## H2InI3Br2 [P1, no. 1]
MACE-MPA-0+D3(BJ) (machine-learned potential) results
volume per atom: 33.7 Å^3/atom

## ZrSrSb [I4/mmm, no. 139]
PBEsol+SOC results
density of states within about 0.2 eV of the Fermi energy: 0.987 states/eV per atom

## IrRuSc2 [P4/mmm, no. 123]
DFT (r2SCAN) results
elastic modulus C13: 107.3 GPa
elastic modulus C33: 285.1 GPa
elastic modulus C44: 67.24 GPa
Hill-averaged Poisson ratio: 0.303
aggregate compressional wave velocity V_P: 5.264 km s⁻¹
polycrystalline transverse sound velocity: 2.800 km s⁻¹

## PtPdCd2Ca [Cmcm, no. 63]
MVS results
remark: doubtful
density of states within about 0.2 eV of the Fermi energy: 0.320 states/eV per atom

## ZnCd2MgTe4 [R3m, no. 160]
r2SCAN+D4 results
volume per atom: 32.8 Å^3/atom

## Ti2Nb [Fd-3m, no. 227]
SevenNet-l3i5 (machine-learned potential) results
bulk modulus B_0: 99 GPa

## NbHf2CN2 [I4mm, no. 107]
PET-OMat-S (machine-learned potential) results
remark: without LO-TO splitting
highest Γ-point phonon frequency: 580 cm^-1

## NiRhMo2 [Pmmm, no. 47]
DFT (LDA) results
ΔH_f: -0.11 eV atom⁻¹

## rock-salt CdS [Fm-3m], +0.5% biaxial strain in the (110) plane
hybrid DFT (HSE06) results
lowest ω_opt(Γ) (< 0 if imaginary): 115.8 cm^-1

## Mg4RbP2As [P4/mmm, no. 123]
DFT (LDA) results
calculated E_g^dir: 1.270 eV

## Al3TaTi2 [P-3m1, no. 164]
PET-OMAD-S (machine-learned potential) results
remark: without LO-TO splitting
highest Γ-point phonon frequency: 348 cm^-1

## Cd2Mg3Sr [P6/mmm, no. 191]
TPSS results
calculated E_g: 0.00 eV

## PdCs2H4 [P42/mnm, no. 136], +1.2% [001] uniaxial strain
B3PW91 results
calculated E_g: 4.61 eV

## Cd2HgZnSe4 [Cm]
DFT (r2SCAN) results
lowest ω_opt(Γ) (< 0 if imaginary): 23.26 cm^-1

## Ni4TeS3 [Pm, no. 6], same cell size and shape as Be4TeS3
DFT (r2SCAN) results
density of states within about 0.2 eV of the Fermi energy: 0.740 states/eV per atom

## SrHOI [P63mc], at 1.5 GPa
r2SCAN+D4 results
ε(0): 6.5

## AlB2N3 [P3m1, no. 156], -0.5% [11-20] uniaxial strain
optPBE-vdW results
volume per atom: 7.5 Å^3/atom

## Cs2RbMg3H9 [R-3m], -3% uniaxial strain along [11-20], other dimensions held
SevenNet-0 (machine-learned potential) results
lowest ω_opt(Γ) (< 0 if imaginary): 50.66 cm^-1

## Al2HgSe2 [R-3m, no. 166]
DFT-PBEsol results
remark: doubtful: it relaxed to a cell whose proportions differ from the given one's by over 8%
volume per atom: 26.7 Å^3/atom

## Ru2ZrSb [P4/mmm, no. 123]
DFT-PBEsol results
bulk modulus B_0: 206 GPa

## Ga5N2As2Sb [R3m, no. 160], (0001) plane strained biaxially by +2%, remaining dimensions unchanged
SevenNet-0 (machine-learned potential) results
strain-induced change in total energy: 6.633 meV/atom
average in-plane stress (tensile positive): 2.604 GPa

## Pt2MoSe4Te2 [P-3m1, no. 164]
rVV10 results
elastic modulus C13: 34.41 GPa
elastic modulus C33: 55.98 GPa
elastic modulus C44: 22.22 GPa
maximum atom-resolved spin moment: 2.073 μ_B
Hill-averaged Poisson ratio: 0.291

## Cu2NiPbO4 [P2/m]
DFT-PBEsol results
remark: not the ground state
aggregate compressional wave velocity V_P: 4.778 km s⁻¹
polycrystalline transverse sound velocity: 2.143 km s⁻¹
Debye temperature from elastic wave velocities: 306.7 K

## Hf2Al [I4/mmm]
DFT (r2SCAN) results
ΔH_f: -0.29 eV atom⁻¹

## lithium hexafluorotitanate [P-31m, no. 162]
DFT-PBEsol results
calculated E_g^dir: 4.868 eV

## CoMoTiHf [P4mm, no. 99]
DFT-PBEsol results
ΔH_f: -0.22 eV atom⁻¹

## HfSeH2 [Pmn21, no. 31], -1% [100] uniaxial strain
DFT-PBEsol results
lowest ω_opt(Γ) (< 0 if imaginary): 105.5 cm^-1

## PbBi3Zr4La4 [I4mm, no. 107]
DFT-PBEsol results
density of states within about 0.4 eV of the Fermi energy: 1.069 states/eV per atom
shear modulus (VRH average): 27.27 GPa
Young's modulus (Voigt–Reuss–Hill average): 72.52 GPa
highest Γ-point phonon frequency of the simulation cell: 198.7 cm^-1
mixing energy relative to LaZrBi and LaZrPb in the P4/nmm structure: -1.565 meV/atom
Hill-averaged Poisson ratio: 0.330

## SnRuLa [P4/nmm, no. 129]
DFT-PBEsol results
volume per atom: 24.4 Å^3/atom

## ZrY2N3 [P-3m1, no. 164]
hybrid DFT (HSE06) results
volume per atom: 13.5 Å^3/atom

## SnZnV4C2 [P-6m2, no. 187]
DFT-PBEsol results
ΔH_f: -0.41 eV atom⁻¹

## SnAuBaGe2 [I4mm, no. 107]
SevenNet-l3i5 (machine-learned potential) results
Debye temperature from elastic wave velocities: 131.4 K